Relaxed structures from a DFT study of a Ga vacancy near the interface of Al2SiO5 on GaN(0001)

They can include metastable forms and reference structures, such as a clean host or a free molecule. Learned potentials proposed many of the starting structures, and made any amorphous part.

A periodic cell (Al30Ga74H4N75O76Si15, net moment 1 μB), relaxed in r2SCAN:
274
Lattice="11.4785 0 0 -0.4415 11.47 0 0.5053 -0.5656 23.5528" pbc="T T T"
N 3.593 0.925 0.024
N 7.244 8.61 0.033
N 1 10.136 0.033
N 0.475 1.664 0.056
N 2.701 3.963 0.078
N 8.082 5.554 0.069
N 10.288 7.847 0.055
N 9.389 10.874 0.072
Ga 8.464 0.725 0.497
Ga 5.389 1.496 0.494
Ga 7.577 3.734 0.543
Ga 3.643 7.535 0.532
Ga 10.693 3.004 0.646
Ga 4.513 4.516 0.574
Ga 1.422 5.294 0.624
Ga 9.884 6.005 0.604
Ga 6.704 6.829 0.614
Ga 5.853 9.836 0.554
Ga 2.823 10.556 0.587
Ga 2.25 2.193 0.686
Ga 0.59 8.332 0.65
Ga 8.944 9.082 0.714
Ga -0.324 11.38 0.716
N 8.478 0.688 2.478
N 5.402 1.448 2.474
N 7.605 3.739 2.506
N 4.516 4.499 2.541
N 3.621 7.564 2.525
N 5.854 9.886 2.517
N 2.763 10.621 2.549
N 2.3 2.193 2.61
N 10.698 2.98 2.591
N 1.433 5.295 2.572
N 9.836 6.04 2.561
N 6.732 6.812 2.57
N 0.568 8.335 2.583
N 8.957 9.102 2.63
N -0.337 11.379 2.633
Ga 6.721 0.191 3.166
Ga 3.652 0.927 3.196
Ga 0.538 1.702 3.25
Ga 8.917 2.469 3.17
Ga 5.839 3.232 3.158
Ga 2.758 4 3.192
Ga 11.151 4.768 3.212
Ga 8.056 5.524 3.166
Ga 4.953 6.288 3.153
Ga 1.889 7.061 3.223
Ga 10.281 7.816 3.228
Ga 7.163 8.6 3.189
Ga 4.087 9.344 3.166
Ga 1.013 10.115 3.235
Ga 9.359 10.899 3.221
N 6.726 0.189 5.129
N 8.932 2.464 5.128
N 5.843 3.237 5.111
N 2.749 3.996 5.143
N 8.059 5.519 5.119
N 4.956 6.292 5.111
N 7.163 8.605 5.138
N 4.082 9.356 5.127
N 3.64 0.935 5.156
N 0.549 1.697 5.196
N 11.151 4.76 5.158
N 1.874 7.059 5.165
N 10.276 7.829 5.176
N 0.999 10.119 5.184
N 9.374 10.892 5.168
Ga 6.711 6.799 5.724
Ga 11.584 -0.089 5.826
Ga 8.49 0.691 5.789
Ga 5.4 1.469 5.78
Ga 2.323 2.22 5.815
Ga 10.695 2.978 5.785
Ga 7.602 3.737 5.757
Ga 4.52 4.524 5.789
Ga 1.442 5.272 5.793
Ga 9.822 6.034 5.771
Ga 3.66 7.56 5.768
Ga 0.568 8.338 5.827
Ga 8.929 9.1 5.787
Ga 5.835 9.872 5.779
Ga 2.768 10.619 5.817
N 6.907 6.859 7.625
N 8.505 0.687 7.742
N 5.395 1.469 7.73
N 10.701 2.974 7.738
N 7.611 3.725 7.716
N 4.487 4.431 7.683
N 1.436 5.273 7.745
N 9.844 6.029 7.718
N 3.524 7.69 7.67
N 8.938 9.103 7.744
N 5.832 9.883 7.739
N 11.575 -0.097 7.793
N 2.304 2.211 7.786
N 0.569 8.353 7.785
N 2.757 10.624 7.787
Ga 6.723 0.208 8.344
Ga 8.064 5.505 8.307
Ga 3.649 0.939 8.402
Ga 0.53 1.697 8.391
Ga 8.941 2.471 8.372
Ga 5.82 3.287 8.361
Ga 2.781 4.033 8.393
Ga 11.163 4.752 8.359
Ga 1.893 7.035 8.407
Ga 10.27 7.82 8.355
Ga 7.151 8.609 8.364
Ga 4.094 9.339 8.441
Ga 9.359 10.873 8.421
Ga 0.999 10.136 8.465
N 8.076 5.541 10.232
N 6.714 0.223 10.271
N 8.946 2.492 10.338
N 5.814 3.263 10.315
N 11.171 4.754 10.316
N 1.891 7.056 10.341
N 10.296 7.81 10.294
N 7.143 8.578 10.299
N 3.638 0.92 10.38
N 0.498 1.69 10.359
N 2.736 4.004 10.371
N 4.068 9.307 10.389
N 9.31 10.859 10.404
N 0.978 10.172 10.485
N 4.928 6.264 10.723
Ga 5.404 1.461 10.934
Ga 2.28 2.2 10.884
Ga 7.593 3.791 10.857
Ga 9.836 6.037 10.855
Ga 6.759 6.791 10.876
Ga 0.563 8.328 10.941
Ga 5.843 9.886 10.908
Ga 11.486 -0.065 11.05
Ga 8.441 0.715 10.964
Ga 10.698 3.004 10.98
Ga 1.435 5.298 10.975
Ga 8.913 9.024 11.005
Ga 4.482 4.443 11.081
Ga 2.808 10.605 11.113
Ga 3.58 7.583 11.176
H 9.022 8.665 12.486
O 6.002 10.342 12.619
O 2.228 2.077 12.749
O 7.559 3.836 12.706
O 9.793 5.673 12.704
O 6.867 6.437 12.679
O 0.904 8.183 12.749
O 8.343 1.085 12.836
O 5.447 1.814 12.798
O 11.082 0.368 12.908
O 11.098 3.154 12.889
O 1.193 5.446 12.882
O 3.296 10.421 12.88
O 4.131 4.136 12.95
O 3.538 7.149 12.961
Al 7.103 2.26 13.411
Al 0.611 1.772 13.518
Al 11.138 4.827 13.495
Al 8.193 5.427 13.511
Al 3.857 2.225 13.615
Al 2.15 6.63 13.843
Al 9.501 0.181 13.889
O 8.134 10.091 14.02
Si 6.447 10.079 14.107
Si 0.534 8.816 14.185
Al 6.35 7.043 14.289
O 1.327 10.195 14.443
Si 2.866 10.778 14.378
Si 4.278 4.738 14.479
O 10.482 8.889 14.506
O 3.453 0.875 14.645
O 8.125 7.027 14.634
O 5.944 8.649 14.641
O 5.564 5.587 14.834
O 8.756 4.468 14.879
Al 8.824 8.632 14.863
O 7.094 2.405 15.081
O 2.955 5.497 15.131
O 1.14 7.535 15.089
O 6.469 -0.276 15.165
O 0.784 1.73 15.193
O 4.089 3.229 15.163
O 11.194 5.239 15.273
O 9.723 0.754 15.469
O 3.548 10.264 15.844
Si 9.761 4.749 16.035
Al 0.085 6.753 16.448
O 8.612 9.232 16.433
Al 1.057 0.821 16.573
Si 6.664 2.439 16.579
Al 5.605 -0.375 16.655
Al 3.622 2.399 16.779
O 5.301 1.519 16.854
O 10.104 3.362 16.86
O 0.749 10.574 16.875
Al 9.489 1.374 17.014
O 1.773 3.508 16.986
Al 2.776 5.044 16.996
O 9.692 6.109 16.96
O 6.599 3.896 17.217
O 2.681 0.973 17.306
O 1.456 6.184 17.429
O 11.145 8.147 17.417
Al 2.649 10.632 17.391
O 7.77 1.609 17.522
Al 11.712 3.238 17.711
O 3.885 6.61 17.699
O 6.705 6.788 17.727
O 4.005 3.886 17.773
Si 8.135 9.706 17.845
O 6.523 10.136 17.763
O 11.306 1.389 17.885
Si 0.38 9.424 17.977
O 9.357 -0.276 18.241
Al 8.425 6.738 18.231
O 2.015 9.057 18.196
O 4.2 10.806 18.217
Si 5.318 6.904 18.524
Al 2.407 7.331 18.454
Al 5.567 4.086 18.602
O 8.429 8.447 18.836
O 11.313 4.108 19.162
Al 5.433 10.069 19.221
O 11.235 10.197 19.215
Al 10.743 0.153 19.258
O 8.816 5.307 19.271
O 4.961 8.308 19.276
Al 7.543 1.724 19.382
O 9.166 2.539 19.431
O 6.206 2.816 19.636
O 5.387 5.59 19.551
Si 9.754 4.087 19.66
O 7.085 0.08 19.96
O 2.066 6.961 20.057
O 10.683 0.901 20.907
O 5.353 10.024 21.083
O 1.747 -0.373 21.293
O 7.672 1.97 21.338
O 1.419 2.564 21.297
O 10.116 3.807 21.287
O 2.331 4.723 21.301
O 9.392 7.304 21.289
O 6.36 7.496 21.337
O 8.046 9.862 21.335
O 4.614 2.609 21.408
O 0.239 8.643 21.445
O 2.934 9.045 21.353
Al 9.439 2.137 21.545
Si 6.246 2.931 21.511
O 6.704 4.474 21.494
Al 5.678 5.873 21.504
O 0.273 6.015 21.461
Si 2.43 6.35 21.495
O 4.059 6.678 21.498
Al 4.612 8.435 21.524
Si 6.758 10.805 21.476
Al 0.461 4.229 21.562
Al 7.936 8.143 21.683
Al 0.835 0.989 21.755
Al 3.053 3.201 21.785
Si 1.524 9.591 21.81
Si 10.877 7.313 21.85
H 4.049 0.361 22.556
H 8.551 5 22.601
H 9.899 10.233 22.605
N 7.183 -0.34 23.249
N 9.473 1.932 23.433
N 6.32 2.691 23.411
N 2.319 6.521 23.363
N 11.697 4.166 23.505
N 5.481 5.717 23.522
N 4.634 8.738 23.488

A periodic cell (Al30Ga74H4N75O76Si15, charge +4, net moment 1 μB), relaxed in r2SCAN:
274
Lattice="11.4785 0 0 -0.4415 11.47 0 0.5053 -0.5656 23.5528" pbc="T T T"
N 4.991 6.282 0.006
N 3.606 0.926 0.053
N 0.492 1.669 0.105
N 2.716 3.963 0.102
N 8.103 5.544 0.088
N 10.3 7.841 0.079
N 7.258 8.613 0.066
N 1.004 10.13 0.075
N 9.401 10.872 0.108
Ga 8.474 0.706 0.537
Ga 5.404 1.495 0.498
Ga 3.641 7.534 0.528
Ga 7.593 3.74 0.585
Ga 4.533 4.502 0.558
Ga 1.432 5.297 0.628
Ga 9.897 6.009 0.623
Ga 6.727 6.829 0.615
Ga 5.865 9.831 0.579
Ga 2.826 10.556 0.608
Ga 2.269 2.195 0.709
Ga 10.728 3.006 0.705
Ga 0.597 8.328 0.673
Ga 8.962 9.077 0.739
Ga -0.312 11.379 0.747
N 8.49 0.682 2.522
N 5.417 1.446 2.499
N 3.625 7.567 2.542
N 2.316 2.191 2.648
N 10.715 2.982 2.649
N 7.618 3.741 2.558
N 4.53 4.483 2.552
N 1.441 5.292 2.602
N 9.848 6.039 2.598
N 6.758 6.814 2.589
N 0.578 8.33 2.621
N 5.867 9.882 2.561
N 2.774 10.619 2.587
N 8.97 9.098 2.67
N -0.327 11.378 2.675
Ga 4.966 6.287 3.075
Ga 6.732 0.191 3.185
Ga 3.667 0.922 3.21
Ga 8.933 2.462 3.195
Ga 5.851 3.223 3.163
Ga 2.767 3.997 3.185
Ga 11.161 4.772 3.239
Ga 8.072 5.527 3.181
Ga 1.898 7.059 3.229
Ga 7.18 8.598 3.201
Ga 4.097 9.341 3.169
Ga 0.554 1.696 3.275
Ga 10.296 7.815 3.252
Ga 1.021 10.111 3.255
Ga 9.371 10.894 3.251
N 4.969 6.293 5.046
N 6.735 0.193 5.166
N 3.654 0.923 5.194
N 0.565 1.697 5.237
N 8.942 2.462 5.17
N 5.847 3.238 5.16
N 2.768 4 5.19
N 11.157 4.77 5.204
N 8.058 5.53 5.178
N 1.902 7.059 5.212
N 10.297 7.827 5.223
N 7.174 8.591 5.196
N 4.097 9.341 5.175
N 1.009 10.111 5.223
N 9.379 10.885 5.215
Ga 4.538 4.55 5.669
Ga 6.695 6.794 5.662
Ga 3.691 7.542 5.696
Ga 11.594 -0.093 5.843
Ga 8.498 0.687 5.817
Ga 5.407 1.46 5.797
Ga 2.339 2.211 5.816
Ga 10.709 2.979 5.799
Ga 7.621 3.733 5.767
Ga 1.444 5.276 5.806
Ga 9.827 6.043 5.799
Ga 8.948 9.092 5.813
Ga 5.852 9.882 5.786
Ga 2.775 10.606 5.83
Ga 0.589 8.333 5.852
N 7.613 3.733 7.744
N 4.619 4.911 7.729
N 6.341 6.694 7.722
N 3.956 7.283 7.746
N 11.589 -0.106 7.823
N 8.501 0.684 7.791
N 5.387 1.535 7.773
N 2.371 2.253 7.807
N 10.716 2.987 7.765
N 1.432 5.29 7.777
N 9.761 6.048 7.766
N 0.659 8.302 7.837
N 8.91 9.043 7.79
N 5.844 9.902 7.761
N 2.798 10.544 7.821
N 4.976 6.294 7.969
Ga 7.98 5.514 8.333
Ga 6.723 0.229 8.4
Ga 3.656 0.908 8.415
Ga 0.548 1.707 8.404
Ga 8.966 2.467 8.384
Ga 5.844 3.336 8.368
Ga 2.764 4.078 8.417
Ga 11.132 4.77 8.386
Ga 10.302 7.809 8.4
Ga 7.101 8.595 8.386
Ga 4.161 9.279 8.45
Ga 9.358 10.856 8.448
Ga 1.99 6.997 8.46
Ga 1.005 10.117 8.491
N 5.785 3.295 10.309
N 11.184 4.788 10.348
N 8.028 5.558 10.269
N 10.319 7.812 10.349
N 7.122 8.561 10.312
N 6.702 0.214 10.371
N 3.62 0.904 10.389
N 0.505 1.709 10.369
N 8.962 2.505 10.356
N 2.771 4.033 10.363
N 2.012 7.064 10.415
N 4.104 9.276 10.384
N 9.307 10.862 10.436
N 0.947 10.159 10.499
Ga 7.59 3.763 10.816
O 4.966 6.277 10.819
Ga 5.362 1.476 10.935
Ga 2.283 2.215 10.889
Ga 9.822 6.045 10.886
Ga 8.462 0.733 10.991
Ga 10.718 3.026 11.009
Ga 1.46 5.306 11.012
Ga 6.769 6.814 10.97
Ga 0.603 8.314 10.982
Ga 8.918 9.031 11.027
Ga 5.846 9.884 10.981
Ga 11.481 -0.039 11.092
Ga 4.489 4.475 11.121
Ga 2.772 10.577 11.073
Ga 3.675 7.622 11.282
H 8.867 8.671 12.511
O 2.192 2.132 12.745
O 7.441 3.792 12.675
O 9.707 5.624 12.729
O 8.247 1.122 12.845
O 5.361 1.756 12.813
O 6.955 6.564 12.821
O 0.934 8.017 12.786
O 5.834 9.788 12.796
O 3.098 10.135 12.799
O 11.008 0.513 12.919
O 11.096 3.236 12.906
O 4.109 4.185 12.919
O 1.296 5.473 12.915
O 3.865 7.256 13.205
Al 6.984 2.235 13.419
Al 8.058 5.273 13.412
Al 11.184 4.917 13.488
Al 0.599 1.853 13.56
Al 3.763 2.054 13.66
Al 2.218 6.699 13.932
Al 9.48 0.412 13.963
Al 5.667 7.109 13.959
O 8.176 10.3 14.028
Si 0.354 8.678 14.168
Si 6.536 9.985 14.202
O 0.946 10.173 14.213
Si 2.591 10.551 14.271
O 10.276 8.43 14.429
O 3.286 0.641 14.508
Si 4.221 4.654 14.476
O 6.78 8.39 14.728
O 5.496 5.572 14.776
O 8.451 4.993 15.047
Al 8.699 8.867 14.96
O 7.102 2.488 15.072
O 4.014 3.136 15.109
O 2.954 5.489 15.14
O 1.12 7.553 15.136
O 0.756 1.819 15.24
O 11.107 5.303 15.233
O 5.936 10.967 15.286
O 9.623 0.907 15.57
O 3.187 9.841 15.593
Si 9.679 4.901 16.03
Al 1.088 0.793 16.55
Al 0.081 6.814 16.549
O 8.804 9.404 16.532
Si 6.646 2.536 16.572
O 10.052 3.449 16.697
O 0.706 10.55 16.748
O 5.28 1.647 16.809
Al 3.571 2.456 16.842
Al 6.165 -0.054 16.957
O 1.894 3.521 16.975
Al 2.843 5.108 17.048
O 9.732 6.226 17.004
O 2.749 0.911 17.204
Al 9.467 1.491 17.175
Al 2.828 10.574 17.166
O 6.759 3.934 17.291
O 1.496 6.211 17.433
O 7.568 1.385 17.454
Al 0.255 3.269 17.495
O 11.243 8.191 17.555
O 4.112 3.948 17.735
O 3.92 6.636 17.686
O 11.367 1.453 17.834
O 6.766 6.842 17.799
O 6.713 10.135 17.934
Si 0.488 9.519 17.98
Si 8.321 9.747 18
O 4.389 10.808 18.018
O 2.127 9.151 18.173
Al 8.477 6.741 18.338
O 9.427 -0.196 18.376
Si 5.343 6.919 18.539
Al 2.437 7.4 18.454
Al 5.642 4.124 18.632
O 11.317 4.123 18.947
O 8.592 8.439 18.901
O 9.184 2.498 19.019
Al 5.432 10.023 19.232
O 11.395 10.345 19.211
Al 10.871 0.271 19.276
O 8.827 5.244 19.257
O 4.931 8.311 19.279
Al 7.581 1.728 19.425
Si 9.803 4.013 19.506
O 6.247 2.83 19.649
O 5.402 5.613 19.57
O 2.089 6.976 20.046
O 7.053 0.149 20.053
O 10.728 0.951 20.945
O 10.193 3.695 21.126
O 5.344 10.015 21.085
O 7.827 2.113 21.274
O 1.463 2.57 21.326
O 2.342 4.736 21.318
O 9.387 7.272 21.326
O 8.038 9.852 21.339
O 1.787 -0.366 21.364
O 4.668 2.68 21.427
O 6.36 7.517 21.362
O 2.928 9.017 21.404
Si 6.307 2.979 21.505
O 6.744 4.523 21.512
Al 5.686 5.891 21.519
O 0.283 6.01 21.468
Si 2.431 6.367 21.492
O 4.066 6.68 21.531
O 0.229 8.651 21.469
Si 6.75 10.788 21.499
Al 0.492 4.223 21.578
Al 4.611 8.437 21.566
Al 9.531 2.125 21.695
Al 7.946 8.139 21.712
Al 0.886 1.002 21.8
Al 3.09 3.223 21.797
Si 1.523 9.585 21.845
Si 10.881 7.306 21.863
H 4.049 0.355 22.585
H 8.558 4.989 22.619
H 9.917 10.23 22.64
N 7.198 -0.341 23.27
N 6.368 2.682 23.407
N 2.322 6.521 23.386
N 9.497 1.929 23.533
N 11.696 4.159 23.519
N 4.645 8.744 23.525

A periodic cell (Al30Ga74H4N75O76Si15, charge +2, net moment 1 μB), relaxed in r2SCAN:
274
Lattice="11.4785 0 0 -0.4415 11.47 0 0.5053 -0.5656 23.5528" pbc="T T T"
N 3.607 0.921 0.04
N 0.489 1.665 0.097
N 2.714 3.961 0.093
N 8.101 5.545 0.084
N 10.302 7.837 0.075
N 7.258 8.607 0.064
N 1.006 10.126 0.07
N 9.4 10.868 0.101
Ga 8.477 0.707 0.542
Ga 5.403 1.493 0.5
Ga 7.592 3.741 0.593
Ga 4.532 4.502 0.568
Ga 1.432 5.296 0.638
Ga 9.893 6.006 0.637
Ga 6.721 6.822 0.633
Ga 3.648 7.527 0.553
Ga 5.866 9.826 0.588
Ga 2.829 10.555 0.619
Ga 2.27 2.191 0.708
Ga 10.729 3.004 0.711
Ga 0.601 8.322 0.681
Ga 8.962 9.073 0.744
Ga -0.311 11.376 0.749
N 8.493 0.686 2.516
N 5.418 1.44 2.482
N 7.618 3.743 2.549
N 4.529 4.474 2.534
N 3.636 7.557 2.544
N 5.871 9.882 2.548
N 2.314 2.182 2.631
N 10.715 2.983 2.646
N 1.442 5.296 2.593
N 9.844 6.037 2.6
N 6.748 6.809 2.59
N 0.586 8.323 2.62
N 2.777 10.613 2.582
N 8.975 9.095 2.664
N -0.325 11.373 2.669
Ga 4.963 6.262 3.137
Ga 6.732 0.19 3.19
Ga 3.669 0.922 3.216
Ga 8.929 2.468 3.208
Ga 5.848 3.219 3.179
Ga 2.767 3.991 3.199
Ga 8.063 5.529 3.207
Ga 7.18 8.595 3.212
Ga 4.105 9.336 3.187
Ga 0.555 1.694 3.28
Ga 11.166 4.775 3.254
Ga 1.914 7.055 3.256
Ga 10.301 7.812 3.264
Ga 1.025 10.106 3.263
Ga 9.371 10.893 3.256
N 5.853 3.213 5.127
N 2.738 3.98 5.148
N 4.961 6.24 5.078
N 6.744 0.189 5.154
N 3.654 0.922 5.185
N 0.551 1.689 5.227
N 8.939 2.472 5.172
N 11.158 4.777 5.208
N 8.048 5.54 5.185
N 1.929 7.06 5.224
N 10.307 7.826 5.224
N 7.182 8.598 5.173
N 4.111 9.344 5.162
N 1.012 10.107 5.221
N 9.379 10.889 5.208
Ga 6.667 6.808 5.713
Ga 11.595 -0.098 5.847
Ga 8.498 0.694 5.823
Ga 5.413 1.453 5.811
Ga 2.329 2.207 5.828
Ga 10.708 2.983 5.807
Ga 7.593 3.739 5.782
Ga 4.513 4.482 5.807
Ga 1.464 5.268 5.821
Ga 9.819 6.042 5.813
Ga 3.738 7.534 5.759
Ga 8.952 9.093 5.813
Ga 5.864 9.882 5.799
Ga 2.785 10.605 5.83
Ga 0.608 8.322 5.865
N 4.461 4.387 7.675
N 6.457 6.914 7.689
N 4.007 7.506 7.736
N 11.581 -0.122 7.82
N 8.514 0.702 7.796
N 5.408 1.426 7.775
N 2.286 2.165 7.803
N 10.71 2.997 7.768
N 7.579 3.753 7.754
N 1.457 5.29 7.786
N 9.756 6.053 7.774
N 0.686 8.292 7.844
N 8.965 9.078 7.786
N 5.879 9.913 7.77
N 2.781 10.57 7.814
Ga 5.766 3.27 8.341
Ga 7.923 5.567 8.311
Ga 6.741 0.21 8.406
Ga 3.644 0.913 8.399
Ga 0.52 1.685 8.402
Ga 8.945 2.505 8.374
Ga 2.793 3.988 8.373
Ga 11.151 4.787 8.373
N 5.155 6.832 8.361
Ga 2.091 7.003 8.436
Ga 10.328 7.811 8.39
Ga 7.172 8.635 8.383
Ga 4.157 9.35 8.444
Ga 9.369 10.871 8.446
Ga 1.009 10.114 8.482
N 5.785 3.255 10.322
N 11.178 4.791 10.346
N 8.009 5.561 10.261
N 10.326 7.811 10.347
N 7.144 8.571 10.326
N 6.711 0.201 10.391
N 3.615 0.902 10.389
N 0.485 1.698 10.377
N 8.955 2.513 10.355
N 2.743 4.002 10.366
N 2.03 7.058 10.409
N 4.108 9.29 10.399
N 9.309 10.867 10.441
N 0.951 10.154 10.504
Ga 7.566 3.765 10.793
Ga 5.361 1.46 10.936
Ga 2.268 2.202 10.884
Ga 9.808 6.042 10.858
Ga 6.747 6.815 10.948
Ga 8.463 0.742 10.982
Ga 10.711 3.03 10.994
Ga 1.468 5.296 10.98
O 4.966 6.234 11.031
Ga 0.617 8.302 10.964
Ga 8.929 9.032 11.032
Ga 5.855 9.875 10.986
Ga 11.48 -0.046 11.091
Ga 4.469 4.43 11.087
Ga 2.778 10.582 11.072
Ga 3.687 7.613 11.264
H 8.939 8.704 12.526
O 2.173 2.098 12.75
O 7.44 3.806 12.671
O 9.715 5.635 12.718
O 8.246 1.133 12.848
O 5.361 1.731 12.832
O 7.001 6.612 12.822
O 0.948 8.043 12.789
O 5.824 9.729 12.812
O 3.112 10.223 12.819
O 11 0.504 12.937
O 11.092 3.239 12.91
O 4.079 4.11 12.925
O 1.298 5.491 12.905
O 3.848 7.3 13.232
Al 6.979 2.249 13.406
Al 8.063 5.291 13.386
Al 11.19 4.927 13.462
Al 0.585 1.851 13.56
Al 3.759 2.088 13.647
Al 2.217 6.721 13.914
Al 5.666 7.123 13.915
Al 9.468 0.413 13.956
O 8.162 10.301 14.028
Si 0.368 8.701 14.169
Si 6.527 9.969 14.209
O 0.956 10.198 14.228
Si 2.597 10.605 14.287
Si 4.211 4.653 14.457
O 10.293 8.448 14.453
O 3.277 0.696 14.561
O 5.488 5.576 14.724
O 6.784 8.383 14.752
Al 8.696 8.864 14.946
O 8.443 5.008 15.031
O 7.099 2.483 15.068
O 4.021 3.15 15.13
O 2.949 5.492 15.131
O 1.128 7.569 15.138
O 11.107 5.312 15.219
O 0.723 1.826 15.251
O 5.927 10.957 15.291
O 9.605 0.892 15.573
O 3.188 9.879 15.608
Si 9.675 4.908 16.005
Al 1.079 0.784 16.543
Al 0.083 6.817 16.529
O 8.804 9.403 16.523
Si 6.63 2.531 16.562
O 10.036 3.448 16.665
O 5.268 1.637 16.808
Al 3.558 2.45 16.827
O 0.691 10.544 16.753
O 1.886 3.521 16.947
Al 6.156 -0.057 16.955
Al 2.838 5.103 17.027
O 9.728 6.227 16.991
O 2.729 0.913 17.232
Al 9.452 1.489 17.168
Al 2.825 10.584 17.183
O 6.733 3.929 17.284
Al 0.243 3.26 17.443
O 1.495 6.21 17.423
O 7.554 1.38 17.451
O 11.245 8.178 17.564
O 4.089 3.935 17.748
O 3.918 6.629 17.679
O 11.354 1.448 17.823
O 6.767 6.834 17.792
O 6.71 10.131 17.93
Si 0.482 9.512 17.983
Si 8.319 9.742 17.988
O 4.387 10.813 18.034
O 2.123 9.149 18.176
Al 8.478 6.735 18.325
O 9.419 -0.201 18.374
Al 2.434 7.392 18.449
Si 5.344 6.91 18.53
Al 5.623 4.111 18.633
O 11.311 4.115 18.898
O 8.592 8.433 18.887
O 9.178 2.495 18.996
O 8.833 5.24 19.245
Al 5.436 10.016 19.233
O 11.383 10.339 19.21
Al 10.865 0.272 19.267
O 4.935 8.307 19.258
Al 7.578 1.725 19.422
Si 9.81 4.007 19.483
O 6.242 2.821 19.642
O 5.4 5.607 19.561
O 2.085 6.971 20.043
O 7.054 0.145 20.054
O 10.726 0.951 20.935
O 10.205 3.687 21.1
O 5.346 10.006 21.081
O 7.835 2.119 21.26
O 1.463 2.568 21.32
O 2.339 4.736 21.31
O 9.387 7.276 21.319
O 8.036 9.842 21.327
O 1.781 -0.373 21.355
O 4.666 2.691 21.414
O 6.36 7.514 21.353
O 2.929 9.019 21.393
Si 6.308 2.98 21.509
O 6.749 4.523 21.495
Al 5.687 5.889 21.529
O 0.269 6.002 21.456
Si 2.438 6.366 21.491
O 4.069 6.681 21.513
O 0.233 8.643 21.464
Si 6.752 10.781 21.501
Al 0.492 4.222 21.59
Al 4.61 8.436 21.582
Al 9.534 2.127 21.694
Al 7.943 8.133 21.72
Al 0.885 0.999 21.797
Al 3.088 3.224 21.797
Si 1.524 9.581 21.847
Si 10.879 7.301 21.865
H 4.049 0.343 22.573
H 8.555 4.995 22.615
H 9.916 10.227 22.634
N 7.2 -0.341 23.261
N 6.369 2.681 23.391
N 2.325 6.519 23.375
N 9.498 1.93 23.525
N 11.693 4.157 23.516
N 5.496 5.714 23.54
N 4.645 8.738 23.523
